| Formula | Case | Functional | Remark | Isotropic hyperfine parameter a(⁶⁹Ga) [MHz] | Dipolar hyperfine coupling T(⁶⁹Ga) (A∥ = A$_{iso}$ + 2T) [MHz] |
|---|---|---|---|---|---|
| wurtzite GaN | $\mathrm{Ru_{Ga}}$, charge -1, spin 2, about Cs symmetry, nucleus: Ga with 4 N at 1.95 Å, 5.22 Å from the atom with the most spin | PBEsol on HSE06 geometries | the ground state is unsure; the isotropic part lacks core polarization | 8.96 | 0.44 |